DFT results

| Formula | Symmetry | Theory | Remark | Formation energy from the elements [eV/atom] |
|---|---|---|---|---|
| Ba1 F1 Sb1 Te2 | No. 14 | SevenNet-l3i5+D3(BJ) (machine-learned potential) | - | -1.6 |
| Ni4 Te6 Ti1 Zr1 | No. 6 | rev-vdW-DF2 | - | -0.5 |
| Si3 Ti2 W1 | No. 38 | r2SCAN | - | -0.3 |
| O3 Sn1 Ti1 | No. 38 | LDA | doubtful: it includes the strain energy of another functional's geometry | -2.5 |
| Al3 Ge2 O14 Sr3 Ta1 | No. 150 | SCAN | doubtful: it includes the strain energy of another functional's geometry | -3.0 |
| Hf1 Pd5 | No. 65 | PET-OMat-S (machine-learned potential) | - | -0.6 |
| C₇H₅BrO₂ | No. 4 | HSE06+D3(BJ) | doubtful: it includes the strain energy of another functional's geometry | -0.2 |
| Co1 Pd2 Sn4 | No. 12 | PBEsol | - | -0.3 |
| Mg3HgZn4Te8 | P3m1 | WC | doubtful: it includes the strain energy of another functional's geometry | -0.4 |
| Hg1 Pb2 S4 Sn1 | No. 166 | SCAN | doubtful: it includes the strain energy of another functional's geometry | -0.4 |
| Se8 Sn3 W1 | No. 156 | r2SCAN+rVV10 | - | -0.3 |
| Ag1 Cd2 Ga1 Te4 | No. 6 | optB88-vdW | doubtful: it includes the strain energy of another functional's geometry | -0.3 |
| Fe2Co3In | C2/m | r2SCAN | doubtful: it includes the strain energy of another functional's geometry | 0.1 |
| Rh8 V1 | No. 139 | HSE06 | doubtful: it includes the strain energy of another functional's geometry | -0.2 |
| Cd1 Hg7 Te8 | No. 160 | AM05 | doubtful: it includes the strain energy of another functional's geometry | -0.2 |
| Ti2Ni4ZnAl | P-3m1 | LDA | - | -0.5 |
| Rb2 S1 Sb2 Sc2 | No. 139 | PET-MAD-S 1.6 (machine-learned potential) | - | -1.2 |
| Hf1 Se2 Te2 Zr1 | No. 10 | LDA | doubtful: it includes the strain energy of another functional's geometry | -1.1 |
| Hg8 Se3 Te5 | No. 156 | PBEsol | - | -0.2 |
| Sr3Lu2O5Te | P4/mmm | r2SCAN | - | -3.2 |
| Rh1 Ta5 | No. 65 | PET-OMAD-S (machine-learned potential) | - | -0.2 |
| Ta2GaC | R-3m | r2SCAN-L | - | -0.4 |
| C4 Ge4 Si6 Sn1 Ta1 | No. 38 | LDA | doubtful: it includes the strain energy of another functional's geometry | 0.3 |
| Al1 Cu1 Hf1 Ni1 | No. 164 | r2SCAN | - | -0.5 |
| Ti2Co4AgIr | P4/mmm | r2SCAN-L | doubtful: it includes the strain energy of another functional's geometry | -0.2 |
| Sc5Pt4In | P4/mmm | r2SCAN | - | -1.2 |
| F6 Li1 Pt1 Rb1 | No. 162 | PET-MAD-S 1.6 (machine-learned potential) | - | -1.7 |
| ErLuNi2Ga4 | Amm2 | PBEsol | - | -0.7 |
| Au1 Ge1 Pb2 Sr1 | No. 107 | PBEsol | - | -0.3 |
| Al1 In1 S2 Te2 Zn1 | No. 5 | LDA | doubtful: it includes the strain energy of another functional's geometry | -0.6 |
| Cd1 Ge1 K2 | No. 63 | SCAN | doubtful: it includes the strain energy of another functional's geometry | -0.2 |
| NaCaTlGe | F-43m | PET-OMat-S (machine-learned potential) | - | -0.3 |